Compound  System  Functional  Remark  Adsorption energy of the reacted state relative to the gas-phase molecule (negative if exothermic) [eV]
GeH4 adsorbed on bare Si(100), with buckled dimers (p(2×2))  coverage 0.85 per nm², reacted: split into GeH3 (on Si) and H (on Si), 1 Ge-H bond opened  ωB97M-V//r2SCAN+rVV10  the same calculation in r2SCAN+rVV10 missed its lab check; other products may be lower  -2.01
Zr(NEt2)4 adsorbed on α-cristobalite SiO2(101) with 4.9 single silanols per nm²  coverage 0.61 per nm², reacted: ZrC16H42N4 (with H2 from the surface, on O)  r2SCAN+rVV10  this method missed its lab check; other products may be lower  -2.56